DFT results

ωB97M-V//PBE0-D3(BJ) run on gas-phase reaction AlMe2(NHiPr) → AlHMe2 + HN=CMe2 (remark: not checked against measurements) finished: reaction enthalpy ΔHr at T = 298 K = 174.5 kJ/mol, reaction Gibbs energy, ΔrG, at T = 298 K and p = 1 bar = 123 kJ/mol, reaction Gibbs energy, ΔrG, at T = 500 K and p = 1 bar = 86 kJ/mol, reaction Gibbs energy, ΔrG, at T = 700 K and p = 1 bar = 50 kJ/mol
r2SCAN-D4//PBE0-D3(BJ) run on gas-phase reaction cyclo[CH2CH2CH2CH2CH2] → cyclo[CH2CH2CH2CH2CH] + H finished: reaction enthalpy ΔrH at T = 298 K = 374.9 kJ/mol
ωB97M-V//PBE0-D3(BJ) run on the gas-phase reaction AlH2(OiPr) → AlH + iPrOH (remark: not checked against measurements) finished: reaction enthalpy ΔHr at T = 298 K = 248.6 kJ/mol, reaction Gibbs energy, ΔrG, at T = 298 K and p = 1 bar = 207 kJ/mol, reaction Gibbs energy, ΔrG, at T = 500 K and p = 1 bar = 177 kJ/mol, reaction Gibbs energy, ΔrG, at T = 700 K and p = 1 bar = 148 kJ/mol
CCSD(T)//PBE0-D3(BJ) run on gas-phase reaction CoCp(chd) + NH3 → Co(NH2)(chd) + CpH, chd: 1,3-cyclohexadiene (remark: not checked against measurements; a ground state's spin is unsure; a large T1 diagnostic) finished: reaction enthalpy ΔHr at T = 298 K = 242.4 kJ/mol
ωB97M-V//PBE0-D3(BJ) run on gas-phase reaction Zn(C2H5)I → ZnHI + C2H4 (remark: not checked against measurements) finished: reaction enthalpy ΔrH at T = 298 K = 104.6 kJ/mol
PW6B95-D3(BJ)//ωB97X-D3(BJ) run on the gas-phase abstraction Ir(MeCp)(chd) + O → Ir(cyclo[C(CH2)CHCHCHCH])(chd) + OH, chd: 1,3-cyclohexadiene (remark: the same calculation in ωB97M-V missed its lab check on transition metals' reaction enthalpies) finished: enthalpy change of the reaction at 298 K = -47.7 kJ/mol
r2SCAN-D4//PBE0-D3(BJ) run on gas-phase reaction SnCl3(NHtBu) → SnCl3(NH2) + Me2C=CH2 (remark: not checked against measurements) finished: reaction enthalpy ΔHr at T = 298 K = 70.5 kJ/mol
ωB97M-V//PBE0-D3(BJ) run on gas-phase reaction Al(iPr-amd)I2 → Al(CH3CH(CH3)NC(CH3)NCHCH3)I2 + CH3, iPr-amd: N,N'-diisopropylacetamidinate (remark: not checked against measurements) finished: reaction enthalpy ΔrH at T = 298 K = 331.9 kJ/mol